Computed values

[harmonic transition-state theory on optB88-vdW//rev-vdW-DF2] the reaction MoH(Cp)* → MoH* + (Cp)* on Mo(111) (remark: the same calculation in rev-vdW-DF2 missed its lab check on barriers): log10 of the forward rate constant in s⁻¹ (200 °C) = 2.7, log10 of the forward rate constant in s⁻¹ (300 °C) = 4.4, log10 of the forward rate constant in s⁻¹ (400 °C) = 5.6, log10 of the backward rate constant in s⁻¹ (300 °C, per site at unit coverages) = 6.4
[harmonic transition-state theory on RPBE//rev-vdW-DF2] CH2CHCC(ads) → CHCHCC(ads) + H(ads) on the Ru(10-15) surface: log10 of the forward rate constant in s⁻¹ (200 °C) = 6.1, log10 of the forward rate constant in s⁻¹ (300 °C) = 7.4, log10 of the forward rate constant in s⁻¹ (400 °C) = 8.2, log10 of the backward rate constant in s⁻¹ (300 °C, per site at unit coverages) = 7.4